DFT results

Formula, System, Method, Remark, Harmonic ν_max of H [cm-1], H Bader charge [e]
a-InGaZnO4:H_i, "charge -1, with H bonded to Ga at 1.59 Å, Zn at 1.83 Å, and 2.43 Å from the nearest O", r²SCAN, a learned potential made the glass; this method's wavenumbers just missed their lab check, 1834, -0.42